{"compound": "3C-SiC", "measured": "electron mass 0.32 m_e (3C, conductivity)", "method": "GLLB-SC", "remark": "doubtful: the result may have an error that comes from the set-up or the analysis", "electron effective mass m* [m₀]": 0.30}
{"compound": "ordered MgS₀.₇₅Te₀.₂₅", "space_group": "No. 6", "system": "uniaxial strain ε = +2.25% along [010]", "method": "r2SCAN meta-GGA", "longest S bond length in the first coordination shell [Å]": 2.499, "mean strain normal to the load axis [%]": -0.852}
{"compound": "Y3InGa3AlN8", "space_group": "Pm", "system": "+2% uniaxial strain along [001]", "method": "r2SCAN meta-GGA", "calculated direct band gap [eV]": 1.987}
{"compound": "MoSTe", "space_group": "No. 160", "method": "rVV10", "mean atomic volume [Å3/atom]": 22.1}